gaseous Hf(SiCl3)Cl3⁻, doublet, anion of: trichloro(trichlorosilyl)hafnium by ωB97X-D3(BJ) → Hf-Si distance 2.659 Å, shortest Hf-Cl distance (center to ligand) 2.385 Å, longest Hf-Cl distance (center to ligand) 2.396 Å, smallest Cl-Hf-Cl angle 108 degrees, largest Cl-Hf-Cl angle 128 degrees, smallest Cl-Hf-Si angle 95 degrees